formula & symmetry & functional & result \\
\hline
Ba4SSe3 & R-3m, #166 & B3PW91 & calculated bandgap energy 3.3 eV \\
MgCu2SiO3Se & Cm & PBEsol+U & CBM effective mass 0.31 m₀ \\